First-principles data

LDA run on LaY3LuP5 in Cm (remark: doubtful: it includes the strain energy of another functional's geometry) finished: E_f = -1.6 eV/atom
PBEsol run on CdHg3Ge2Te8 in C2 finished: E_f = -0.1 eV/atom
OFR2 run on U2MoWN8 in I4/mmm finished: E_f = -0.7 eV/atom
PBEsol run on Rh3Al4 in R-3m finished: E_f = -0.9 eV/atom
HSE06+D3(BJ) run on In2Te3 in P1 (remark: doubtful: it includes the strain energy of another functional's geometry) finished: E_f = -0.3 eV/atom [experimental value: In2Te3 (cubic, F-43m): formation enthalpy -191 kJ/mol, or -0.396 eV/atom]
PET-OMat-S (machine-learned potential) run on Ti5TaRu6 in Immm finished: E_f = -0.7 eV/atom
MACE-MPA-0 (machine-learned potential) run on CrCo5Al4 in P4/mmm finished: E_f = -0.4 eV/atom
BEEF-vdW run on Nb4Cu8AlGa3 in I4/mmm finished: E_f = 0.0 eV/atom
SOGGA run on Mg5In2Ga in I4/mmm (remark: doubtful: it includes the strain energy of another functional's geometry) finished: E_f = -0.1 eV/atom
WC run on AgInSeTe in Cc (remark: doubtful: it includes the strain energy of another functional's geometry) finished: E_f = -0.3 eV/atom
PET-OMat-S (machine-learned potential) run on TaRh2 in Cmmm finished: E_f = -0.6 eV/atom
WC run on Ba8As4SeS in F-43m (remark: doubtful: it includes the strain energy of another functional's geometry) finished: E_f = -1.3 eV/atom
HSE06 run on Cu2CdGeSTe3 in Cm finished: E_f = -0.3 eV/atom
LDA run on Cr12SnSi3 in Fm-3 (remark: doubtful: it includes the strain energy of another functional's geometry) finished: E_f = -0.2 eV/atom
r2SCAN run on PdPtNi2SiGe in P21/m finished: E_f = -0.5 eV/atom
PBEsol run on Zr2Ag3 in I4/mmm finished: E_f = -0.1 eV/atom
r2SCAN+rVV10 run on Zr5In3 in Fmmm (remark: doubtful: it includes the strain energy of another functional's geometry) finished: E_f = -0.3 eV/atom
r2SCAN+D3(BJ) run on Hf3S2SeTe3 in P31m finished: E_f = -1.4 eV/atom
PBEsol run on BaTlAs in P3m1 finished: E_f = -0.7 eV/atom
optB88-vdW run on MoPt3Cu2 in P4/mmm (remark: doubtful: it includes the strain energy of another functional's geometry) finished: E_f = -0.2 eV/atom
r2SCAN run on SrLaPt2As2 in P-3m1 finished: E_f = -1.3 eV/atom
MACE-MPA-0 (machine-learned potential) run on RbCuO2 in C2/c finished: E_f = -1.1 eV/atom
BEEF-vdW run on Cd4Al3GaBi4Te4 in R3m (remark: doubtful: it includes the strain energy of another functional's geometry) finished: E_f = -0.2 eV/atom
SevenNet-0+D3(BJ) (machine-learned potential) run on La4HF3Cl8 in Imm2 finished: E_f = -2.8 eV/atom
GAM run on VZn2CdGa3 in C2/m finished: E_f = 0.0 eV/atom
HSE06 run on Cd2Zn3S2Se3 in Imm2 finished: E_f = -0.8 eV/atom
vdW-DF-cx run on Ta4WC5 in C2/m (remark: doubtful: it includes the strain energy of another functional's geometry) finished: E_f = -0.6 eV/atom
r2SCAN+rVV10 run on HfTi4MoN6 in C2/m finished: E_f = -1.7 eV/atom
r2SCAN run on Ca2Mg2Ag3Au5In4 in Cm finished: E_f = -0.4 eV/atom
LDA run on SrH4N2 in I41/amd (remark: doubtful: it includes the strain energy of another functional's geometry) finished: E_f = -0.9 eV/atom [experimental value: formation enthalpy -83.2 kcal/mol (298 K)]
r2SCAN run on HfTiMoNi in F-43m finished: E_f = -0.2 eV/atom
r2SCAN run on Y10FeNiTe8 in P4/m finished: E_f = -1.2 eV/atom